(001) Er3Co2Ge4 surface in C2/m, no. 12 / r²SCAN / E_surf 1.24 J m-2
L12 YAl3 in Pm-3m, (210) surface / r²SCAN / work function φ 3.39 eV